First-principles data

KLiTe (P4/nmm, tetragonal) by PBEsol → calculated band gap 2.48 eV
CuInSc (P-62m, hexagonal), (10-10) face, 12.7 Å film by HSE06 → calculated band gap 0.00 eV
Co5Pt2 (C2/m, monoclinic), (001) face, 11.4 Å film by HSE06 → calculated band gap 0.00 eV
GeO4Ti (Pmmm, orthorhombic) by r2SCAN → calculated band gap 1.87 eV
Au2Ti (I4/mmm, tetragonal), (101) face, 12.7 Å film by HISS → calculated band gap 0.00 eV
O3PtSr (R-3, rhombohedral) by HSE06 → calculated band gap 3.14 eV
Pt8In (I4/mmm), (100) surface, 16.8 Å film by HSE12s → calculated band gap 0.00 eV
Ti2Mo3Si4 (P21/c), (100) surface, 12.3 Å film by HSE06 → calculated band gap 0.00 eV
AlSe2Y3 (Immm, orthorhombic), (001) face, 6.3 Å film by PBEsol → calculated band gap 0.00 eV
Te4Ti5 (I4/m, tetragonal), (101) face, 10.3 Å film by HSE06 → calculated band gap 0.00 eV
FeMn2NiPd7Pt (Cm, monoclinic) by HSE12s → calculated band gap 0.00 eV
MgHfIr2 (P4/mmm) by HSE06 → calculated band gap 0.00 eV
Ru5V4Zr (P4/mmm, tetragonal) by HSE06 → calculated band gap 0.00 eV
Sr2Pt2Al3 (C2/m), (001) surface, 6.5 Å film by HISS → calculated band gap 0.00 eV
Au2Ga2SnSr, (11-20) thin film, about 9 Å thick, with Ag for the outermost Au by HSE06 → calculated band gap 0.00 eV
GeScSe (P4/nmm, tetragonal), (100) face, 5.5 Å film by PBEsol → calculated band gap 0.00 eV
V8AlGe2 (C2/m), (001) surface, 16.8 Å film by HSE06 → calculated band gap 0.00 eV
CaRhFeP2 (F222) by HSE06 → calculated band gap 0.00 eV
HgNaSe (C2/m, monoclinic), (010) face, 13.4 Å film by HSE06 → calculated band gap 2.49 eV
Ir2RhSc4 (R-3m, rhombohedral) by OFR2 → calculated band gap 0.00 eV
Ag2F8PdSn (P-1, triclinic) by HSEsol → calculated band gap 2.75 eV
AlIn2PSb2 (I-4m2, tetragonal), (100) face, 6.6 Å film by HISS+SOC → calculated band gap 0.75 eV
CdFHO (Pmn21, orthorhombic) by HSE06 → calculated band gap 3.75 eV
BaMgAu2, (11-20) film, about 14 Å thick (on the ordered crystal's own axes), with Pd for the outermost Au by HSE06 → calculated band gap 0.00 eV